DFT results

[hybrid DFT (HSE06)] ScIn3S6 [R-3]: calculated minimum vertical gap between the valence and conduction bands = 2.29 eV
[DFT (r2SCAN)] scandium indium oxide Sc₅In₂O₂ [Imma] (remark: the magnetic order is undecided): net magnetic moment μ = 0.06 μ_B/atom
[hybrid DFT (HSE06)] Mg₄SiS₆ [Cc]: calculated band-gap energy = 3.82 eV
[the study of a defect (r²SCAN, against HSE06's band edges)] Ba₅Ge₂N₆ [P2₁2₁2₁], K at the Ba position (K_Ba): defect formation energy E_f (E_F at midgap, most favorable chemical potentials) = 1.31 eV
[G0W0@r²SCAN] monoclinic yttrium oxyhydroxide: calculated E_g (G0W0) = 6.54 eV
[the study of doping limits (r²SCAN+rVV10, against HSE06's band edges)] Ba4TiBi4 [P-43n]: E_C − E_F at the n-type doping limit = 0.14 eV, p-type doping limit relative to the valence band maximum = 0.24 eV
[DFT (r2SCAN)] CaPd₃Ga₂ intermetallic [P6/mmm]: shear elastic modulus = 58 GPa, Young modulus = 148 GPa
[DFT (r2SCAN)] Ag₂MnGeTe₄ [I4̄2m]: density = 5.65 g/cm3, E_hull (compound itself excluded from the hull) = 15 meV per atom, cohesive energy = 2.95 eV atom⁻¹
[DFT (r2SCAN)] CaLa₂GeO₆(100) surface [P2₁/c]: surface formation energy = 1.06 J/m²
[HSE06, as a correction to r²SCAN+rVV10] lithium magnesium cadmium phosphide Li₂MgCdP₂ [P4̄m2], (100) slab (remark: about 0.5 eV more on a face of like energy): ionisation energy calculated with HSE06 = 4.55 eV, electron affinity χ calculated with HSE06 = 2.56 eV
[hybrid DFT (HSE06)] iron titanium oxide Fe₄Ti₂O₉ [P3̄]: calculated band-gap energy = 1.11 eV
[DFT (r2SCAN)] yttrium nickel boride Y₃Ni₇B₂ [P6₃/mmc]: elongation of the equilibrium crystal shape = 1, particle flatness (Wulff model) = 1.093, area fraction of the dominant facet family in the Wulff shape = 39 %, Wulff-averaged surface energy = 1.72 J/m², energy of formation of a 5 nm nanocrystal = -0.302 eV atom⁻¹, degree of sphericity of the equilibrium crystal habit = 0.96
[DFT (r2SCAN)] yttrium vanadium oxide Y₃VO₆ [Cmc2₁]: density = 5.13 g/cm3, E_hull (compound itself excluded from the hull) = 69 meV per atom, cohesive energy = 6.92 eV atom⁻¹
[r²SCAN+rVV10] sodium tantalate (NaTaO₃) [Cmcm] (remark: with most of the surface rearranged): elongation of the equilibrium crystal shape = 1.071, particle flatness (Wulff model) = 1.01, area fraction of the dominant facet family in the Wulff shape = 38 %, Wulff-averaged surface energy = 1.53 J/m², energy of formation of a 5 nm nanocrystal = -2.792 eV atom⁻¹, degree of sphericity of the equilibrium crystal habit = 0.95
[DFT (r2SCAN)] niobium molybdenum carbide NbMoC [Fdd2]: net magnetic moment μ = 0.00 μ_B/atom
[DFT-PBEsol] In₄SbAs₃ [P4̄3m]: bulk modulus K = 52 GPa
[r²SCAN+rVV10] thallium platinum sulfide TlPt₂S₃ [P3̄m1]: formation energy per atom = -0.54 eV atom⁻¹
[the study of adsorption in HSE06+D4 (starting from r²SCAN+rVV10's structures)] Mg₅Te₄S(100) surface [I4̄m2]: ΔE_ads of H (HSE06-D4) = 1.68 eV
[DFT (r2SCAN)] ZrZnAl₂ intermetallic [P4/mmm], non-spin-polarized: cell volume per atom = 16.7 A^3/atom
[HSE06+D3] rubidium bismuth zinc telluride RbBiZnTe₃ [Cmcm]: cell volume per atom = 32.3 A^3/atom
[DFT (LDA)] CaGa₅ intermetallic [P6/mmm], (112̄1) slab: workfunction = 4.22 eV
[r²SCAN+rVV10] ferroelectric orthorhombic hafnium oxide: bulk modulus K = 229 GPa; vs experimental value: HfO2 (PbCl2 type, Pnma): bulk modulus = 340 GPa
[DFT (r2SCAN)] lanthanum vanadium oxide LaV₃O₉ [C222₁]: cell volume per atom = 16.2 A^3/atom
[GW (G0W0@r²SCAN)] hafnium tin oxide HfSnO₄ [Cmmm], start: r²SCAN: calculated band-gap energy = 4.65 eV